In the lab, Ga2O (phase not stated) shows a density of 4.77 g/cm³.
Q: What does DFT (r2SCAN) give for gallium(I) oxide (Ga2O) (No. 14)?
A: The density is 5.42 g/cm³, the energy above competing phases is 52 meV/atom, the cohesive energy is 3.97 eV/atom and the states at Fermi level is 0.11 per eV per atom.

Task: estimate the DFT (r2SCAN) result for SrCu3O3 (No. 65).
Answer: density 5.98 g/cm³, energy above competing phases 28 meV/atom, cohesive energy 4.44 eV/atom and states at Fermi level 0.10 per eV per atom